Calculated properties

With r2SCAN meta-GGA, we obtain for vacancy-mediated migration of rhodium in titanium nitride (TiN) (Fm-3m) (occupying the Ti lattice site, associated with a missing Ti atom) (remark: not checked against measurements; activation energies built on it missed their lab check) a migration barrier (in all three dimensions) of 2.97 eV and a top of the highest hop in which the guest moves (above the lowest guest-vacancy pair) of 1.29 eV. With RPBE, we obtain for diffusion of the pair of substitutional Ta and a vacancy on Al sites along the (211) twin boundary in θ-CuAl2 (remark: not checked against measurements; a lower path may exist) a migration barrier (along [01-1]) of 1.26 eV, a migration barrier (in the plane, perpendicular to [01-1]) of 1.26 eV, a migration barrier in the easiest direction minus the bulk's of -0.09 eV and a migration barrier in the easiest direction minus the bulk's, plus the segregation energy of -0.55 eV. With r2SCAN meta-GGA, we obtain for Hf migration by the vacancy mechanism in BN (F-43m) (path: the lowest for long-range travel, on B's site, paired with a vacancy of B, charge -2) (remark: not checked against measurements) a migration barrier of 5.13 eV, a migration volume (positive if pressure raises the barrier) of 1.2 Å³, a slope of the migration barrier with tensile biaxial strain in the (001) plane (minimum over orientations) of -155 meV/%, a slope of the migration barrier with tensile biaxial strain in the (001) plane (maximum over orientations) of 174 meV/%, a slope of the migration barrier with tensile strain under uniaxial stress along [110] (minimum over orientations) of -233 meV/% and a slope of the migration barrier with tensile strain under uniaxial stress along [110] (maximum over orientations) of 218 meV/%. Calculations on platinum hopping between interstitial positions in zircon-type hafnium silicate (path: the lowest for long-range travel along one line, charge +2) with DFT (PBEsol) (remark: not checked against measurements) yield a migration barrier of 1.07 eV, a migration volume (positive if pressure raises the barrier) of 0.2 Å³, a slope of the migration barrier with tensile biaxial strain in the (001) plane of -37 meV/% and a slope of the migration barrier with tensile strain under uniaxial stress along [100] of -18 meV/%. Calculations on beryllium hopping between interstitial positions in vanadium aluminum carbide (V2AlC) (P6_3/mmc) with PBEsol on r2SCAN geometries (remark: not checked against measurements) yield a migration barrier (within the (001) plane) of 0.99 eV, a upper bound on the migration barrier (in all three dimensions) of 3.49 eV and a solution energy at the highest saddle (against bulk Be) of 2.91 eV. With RPBE on r2SCAN geometries, we obtain for Mo migration by the vacancy mechanism in AuAl2 (Fm-3m) (on Al's site, paired with a vacancy of Al) (remark: not checked against measurements; a moment differs between the k-meshes; activation energies built on it missed their lab check) a migration barrier (in all three dimensions) of 2.32 eV. Calculations on palladium hopping between interstitial positions in zirconium nitride (ZrN) (Fm-3m) with r2SCAN meta-GGA (remark: not checked against measurements) yield a migration barrier (in all three dimensions) of 0.73 eV, a solution energy at the highest saddle (against bulk Pd) of 8.89 eV, an energy of the true interstitial above the lowest form, where it takes a host atom's site of 0.61 eV and a migration barrier as a true interstitial, never resting on a host atom's site of 0.14 eV. With RPBE, we obtain for diffusion of the pair of substitutional Mo and a vacancy on Si sites in bulk MnP-type NiSi (remark: not checked against measurements) a migration barrier of 1.27 eV. With PBEsol on r2SCAN geometries, we obtain for vacancy-mediated migration of tantalum in AlOs (Pm-3m) (initial configuration Ta on Os site plus V(Os), ground-state pair has Ta shifted to the Al site) (remark: not checked against measurements; an upper bound; activation energies built on it missed their lab check) a migration barrier (in all three dimensions) of 3.63 eV and a top of the highest hop in which the guest moves (above the lowest guest-vacancy pair) of 2.32 eV. With r2SCAN meta-GGA, we obtain for tin hopping between interstitial positions in molybdenum mononitride (MoN) (Pnma) (a > c > b) (remark: not checked against measurements; the perfect host can distort, which makes this less sure) a migration barrier (along [010]) of 2.85 eV, a migration barrier (in all three dimensions) of 3.22 eV and a solution energy at the highest saddle (against bulk Sn) of 14.32 eV. With RPBE on r2SCAN geometries, we obtain for silicon hopping between interstitial positions in niobium diboride (NbB2) (P6/mmm) (remark: not checked against measurements) a migration barrier (within the (001) plane) of 3.36 eV, a upper bound on the migration barrier (in all three dimensions) of 3.37 eV, a solution energy at the highest saddle (against bulk Si) of 10.80 eV, an energy of the true interstitial above the lowest form, where it takes a host atom's site of 2.88 eV and a migration barrier as a true interstitial, never resting on a host atom's site of 0.48 eV. Calculations on vacancy-mediated migration of lithium in zirconium disilicide (ZrSi2) (Cmcm) (on Si's site, paired with a Si vacancy, axes c < a < b) with optB86b-vdW on r2SCAN geometries (remark: not checked against measurements; activation energies built on it missed their lab check) yield a migration barrier (along [001]) of 1.05 eV, a upper bound on the migration barrier (within the (010) plane) of 1.12 eV, a upper bound on the migration barrier (in all three dimensions) of 1.80 eV and a top of the highest hop in which the guest moves (above the lowest guest-vacancy pair) of 0.90 eV. Calculations on vacancy-mediated migration of potassium in hafnium (Hf) (P6_3/mmc) (occupying the Hf lattice site, associated with a missing Hf atom) with PBEsol on r2SCAN geometries (remark: not checked against measurements) yield a migration barrier (in all three dimensions) of 1.21 eV, a top of the highest hop in which the guest moves (above the lowest guest-vacancy pair) of 1.21 eV and a solute-vacancy binding energy (positive if they attract) of 0.61 eV. Calculations on Y migration by the vacancy mechanism in Cu (Fm-3m) (on Cu's site, paired with a vacancy of Cu) with RPBE on r2SCAN geometries (remark: not checked against measurements) yield a migration barrier (in all three dimensions) of 0.69 eV and a solute-vacancy binding energy (positive if they attract) of 0.58 eV. Calculations on niobium hopping between interstitial positions in tantalum diboride (TaB2) (P6/mmm) with RPBE on r2SCAN geometries (remark: not checked against measurements) yield a migration barrier (within the (001) plane) of 1.20 eV, a upper bound on the migration barrier (in all three dimensions) of 2.46 eV, a solution energy at the highest saddle (against bulk Nb) of 11.69 eV, an energy of the true interstitial above the lowest form, where it takes a host atom's site of 0.08 eV and a migration barrier as a true interstitial, never resting on a host atom's site of 2.37 eV. With rev-vdW-DF2, we obtain for diffusion of the pair of substitutional S and a vacancy on Ni sites along the coincidence interface of NiAl(110) with two sheets of graphene (lattice-matched at 9:20 surface cells with a 30° twist, mismatch strain of 0.8% and -1.2% taken up by graphene) (remark: the same calculation in r2SCAN missed its lab check; an idealized interface; a path might leave an antisite behind) a migration barrier (along [1-10]) of 1.74 eV, a migration barrier in the easiest direction minus the bulk's of -0.79 eV and a migration barrier in the easiest direction minus the bulk's, plus the segregation energy of -3.32 eV. Calculations on titanium vacancy hopping in titanium monosilicide (TiSi) (Pnma) (self-diffusion, a the longest and b the shortest cell axis) with optB86b-vdW on r2SCAN geometries (remark: not checked against measurements; activation energies built on it missed their lab check) yield a migration barrier (in all three dimensions) of 3.46 eV. With optB86b-vdW on r2SCAN geometries, we obtain for Os migration by the vacancy mechanism in Ni3Si (Pm-3m) (on Ni's site, paired with a vacancy of Ni) (remark: not checked against measurements; activation energies built on it missed their lab check) a migration barrier (in all three dimensions) of 1.25 eV and a top of the highest hop in which the guest moves (above the lowest guest-vacancy pair) of 1.25 eV. Calculations on diffusion of the pair of substitutional Cu and a vacancy on Ni sites along the Σ5 (210)[001] symmetric tilt grain boundary in CsCl-type NiAl with DFT (PBEsol) (remark: not checked against measurements; a lower path may exist) yield a migration barrier (along [001]) of 1.76 eV, a migration barrier (along [1-20]) of 2.18 eV, a migration barrier in the easiest direction minus the bulk's of -0.91 eV and a migration barrier in the easiest direction minus the bulk's, plus the segregation energy of -1.22 eV. Calculations on chromium hopping between interstitial positions in Ta4N5 (I4/m) with optB86b-vdW on r2SCAN geometries (remark: not checked against measurements; a lower path may be missing) yield a migration barrier (along [001]) of 4.76 eV, a upper bound on the migration barrier (in all three dimensions) of 5.34 eV and a solution energy at the highest saddle (against bulk Cr) of 6.10 eV. Calculations on vacancy-mediated migration of silver in molybdenum phosphide (MoP) (P-6m2) (occupying the P lattice site, associated with a missing P atom) with r2SCAN meta-GGA (remark: not checked against measurements; activation energies built on it missed their lab check) yield a migration barrier (within the (001) plane) of 1.81 eV, a upper bound on the migration barrier (in all three dimensions) of 4.15 eV and a top of the highest hop in which the guest moves (above the lowest guest-vacancy pair) of 1.51 eV. Calculations on zinc hopping between interstitial positions in cubic yttrium oxide (path: the lowest for long-range travel, charge +2) with r2SCAN meta-GGA (remark: not checked against measurements) yield a migration barrier of 0.78 eV, a migration volume (positive if pressure raises the barrier) of -3.3 Å³, a slope of the migration barrier with tensile biaxial strain in the (001) plane (minimum over orientations) of -12 meV/%, a slope of the migration barrier with tensile biaxial strain in the (001) plane (maximum over orientations) of 63 meV/%, a slope of the migration barrier with tensile strain under uniaxial stress along [110] (minimum over orientations) of -39 meV/% and a slope of the migration barrier with tensile strain under uniaxial stress along [110] (maximum over orientations) of 77 meV/%. With optB86b-vdW on r2SCAN geometries, we obtain for vacancy-mediated migration of sodium in titanium carbide (TiC) (Fm-3m) (occupying the Ti lattice site, associated with a missing Ti atom) (remark: not checked against measurements; a lower path may be missing; activation energies built on it missed their lab check) a migration barrier (in all three dimensions) of 4.71 eV and a top of the highest hop in which the guest moves (above the lowest guest-vacancy pair) of 4.71 eV. Calculations on In migration by the interstitial mechanism in Pd2Si (P-62m) with RPBE on r2SCAN geometries (remark: not checked against measurements) yield a migration barrier (along [001]) of 2.57 eV and a solution energy at the highest saddle (against bulk In) of 3.07 eV. Calculations on As migration by the interstitial mechanism in C (Fd-3m) (path: the lowest for long-range travel, charge -1) with DD-r2SCAN (remark: a change of spin could lower the barrier) yield a migration barrier of 8.40 eV. With PBEsol on r2SCAN geometries, we obtain for gallium hopping between interstitial positions in hafnium nitride (HfN) (Fm-3m) (remark: not checked against measurements; a lower path may be missing) a migration barrier (in all three dimensions) of 3.47 eV, a solution energy at the highest saddle (against bulk Ga) of 12.13 eV and a migration barrier as a true interstitial, never resting on a host atom's site of 0.87 eV. Calculations on diffusion of the interstitial O along the coincidence interface of tetragonal MoSi2(110) with Ti(0001) (matched at 4:9 surface cells, rotated by 0.1°, Ti strained by 2.8% and 2.5%) with DFT (PBEsol) (remark: the same calculation in r2SCAN missed its lab check; an idealized interface; the defect probably lies lower away from the interface) yield a migration barrier (along [-111]) of 1.62 eV, a migration barrier (in the plane, perpendicular to [-111]) of 1.62 eV, a migration barrier in the easiest direction minus the bulk's of 0.75 eV and a migration barrier in the easiest direction minus the bulk's, plus the segregation energy of -4.79 eV. Calculations on vacancy-mediated migration of magnesium in AlMo3 (Pm-3n) (occupying the Mo lattice site, associated with a missing Mo atom) with r2SCAN meta-GGA (remark: not checked against measurements; an upper bound; activation energies built on it missed their lab check) yield a migration barrier (along [010]) of 3.86 eV, a upper bound on the migration barrier (in all three dimensions) of 4.07 eV and a top of the highest hop in which the guest moves (above the lowest guest-vacancy pair) of 2.49 eV. With DFT (PBEsol), we obtain for migration of the complex of substitutional Ti and a vacancy on Rh sites along the Σ3 (111) symmetric tilt grain boundary about [1-10] in CsCl-structured RhAl (remark: not checked against measurements; a path might leave an antisite behind; not relaxed in its magnetic state) a migration barrier (along [1-10]) of 2.41 eV, a migration barrier (along [11-2]) of 2.41 eV, a migration barrier in the easiest direction minus the bulk's of -1.40 eV and a migration barrier in the easiest direction minus the bulk's, plus the segregation energy of -3.25 eV. With RPBE on r2SCAN geometries, we obtain for vacancy-mediated migration of calcium in hafnium diboride (HfB2) (P6/mmm) (occupying the Hf lattice site, associated with a missing Hf atom) (remark: not checked against measurements; activation energies built on it missed their lab check) a migration barrier (within the (001) plane) of 6.03 eV, a upper bound on the migration barrier (in all three dimensions) of 8.47 eV and a top of the highest hop in which the guest moves (above the lowest guest-vacancy pair) of 3.80 eV. Calculations on vacancy-mediated migration of hafnium in tantalum nitride (TaN) (P-62m) (occupying the Ta lattice site, associated with a missing Ta atom) with PBEsol on r2SCAN geometries (remark: not checked against measurements; activation energies built on it missed their lab check) yield a migration barrier (within the (001) plane) of 3.69 eV, a upper bound on the migration barrier (in all three dimensions) of 4.25 eV and a top of the highest hop in which the guest moves (above the lowest guest-vacancy pair) of 3.07 eV. Calculations on beryllium hopping between interstitial positions in cubic scandium oxide (Ia-3) (path: the lowest for long-range travel, charge +2) with r2SCAN meta-GGA (remark: not checked against measurements) yield a migration barrier of 1.65 eV, a migration volume (positive if pressure raises the barrier) of -5.3 Å³, a slope of the migration barrier with tensile biaxial strain in the (001) plane (minimum over orientations) of -9 meV/%, a slope of the migration barrier with tensile biaxial strain in the (001) plane (maximum over orientations) of 114 meV/%, a slope of the migration barrier with tensile strain under uniaxial stress along [110] (minimum over orientations) of -10 meV/% and a slope of the migration barrier with tensile strain under uniaxial stress along [110] (maximum over orientations) of 97 meV/%.